DFT results

Within GGA-PBE, Mg6Zn3CdO10 (space group Pm) is found to have an average electron effective mass of 0.28 m_0.

Within r²SCAN, a nitrogen-for-oxygen substitution (1-fold site) in vanadyl molybdate (VMoO5) (space group P4/n) (doped with 10% nitrogen) is found to have an electronic DOS in a window of about ±0.4 eV centered on the Fermi energy of 0.044 states/eV per atom, a spin polarization near E_F of 48.44 %, a cell spin magnetic moment of 1 Bohr magnetons and a maximum local spin moment of 0.887 Bohr magnetons.

Within GGA-PBEsol, the (110) surface plane of NiFe (space group P4/mmm) (thickness t = 3.4 Å) is found to have an electronic DOS in a window of about ±0.2 eV centered on the Fermi energy of 1.364 states/eV per atom, a spin polarization near E_F of -68.01 % and a maximum local spin moment of 2.819 Bohr magnetons.

The (11-20) surface of NiTeSe (space group P3m1) (5.6 Å film) was studied in r²SCAN, where its electronic DOS in a window of about ±0.2 eV centered on the Fermi energy equals 0.725 states/eV per atom.

A silver-for-magnesium substitution (site 2 of 2) in Mg2Zn5O7 (space group R3m) (1 out of 6) was studied in GGA-PBEsol, where its a equals 3.236 Å, its c-axis length equals 55.33 Å, its mean dopant-site bond length (CN = 4) equals 2.191 Å and its per-atom volume change ΔV/V_0 equals 1.226 %.

HfWN2 (space group P-6m2) was studied in revPBE (remark: doubtful: it includes the strain energy of another functional's geometry), where its formation enthalpy equals -0.87 eV/atom.

Within vdW-DF-cx, a vanadium-for-molybdenum substitution in MoCr2Si6 (space group C222) (1 out of 4) (remark: doubtful: it includes the strain energy of another functional's geometry) is found to have a substitutional energy of -0.26 eV.

S substituting for P in zinc-blende AlP (space group F-43m) (1 in 27) was studied in GGA-PBEsol (remark: doubtful: it includes the strain energy of another functional's geometry), where its substitutional energy equals 0.01 eV.

A sheet of Ge2MoCrTe6 (space group R3) (2 layers) was studied in PBE+D3(BJ), where its WF equals 4.83 eV.

Within PBE+D3(BJ), a bromine-for-sulfur substitution (site 3 of 3) in Sn2S3Se (space group P3m1) (1 out of 12) is found to have a calculated largest spacing between adjacent energy levels near the Fermi level of 0.625 eV and a calculated energy gap between occupied and unoccupied states of 0.000 eV.

A neutral Ru-on-Ge antisite in Ru4GeSi3 (space group R3) (32-atom cell) was studied in RPBE, where its cell spin magnetic moment equals 0.000 Bohr magnetons and its maximum local spin moment equals 0.000 Bohr magnetons.

Within PBE+D3(BJ), a neutral vacant sulfur site (site 2 of 4) in InGa3S4 (space group P3m1) (supercell size: 32 atoms) is found to have an avg. 1NN radial relaxation around the defect (+ outward, − inward) of -0.152 Å and a largest displacement of a host atom of 0.153 Å.

The (100) surface plane of PtNiSi2 (space group Pmn21) (thickness t = 3.5 Å) was studied in GGA-PBE, where its WF equals 4.58 eV.

Within PW91, a substitutional nitrogen atom in rhombohedral graphite (carbon) (space group R-3m) (doped with 1.56% nitrogen and biaxially strained by -0.75% in the (0001) plane) is found to have a calculated energy gap between occupied and unoccupied states of 0.000 eV.

A (010) film of SnO2 (about 12 Å thick) was studied in GGA-PBE, where its a equals 4.778 Å, its b-axis length equals 5.293 Å, its average nearest-neighbour interatomic distance equals 2.038 Å and its height difference Δz between the highest and lowest atoms equals 10.60 Å.

Ge substituting for Si (site 4 of 5) in Co4NiSi10 (space group C2/m) (1 in 30) was studied in PET-OMat-S (machine-learned potential), where its substitutional energy equals 0.53 eV.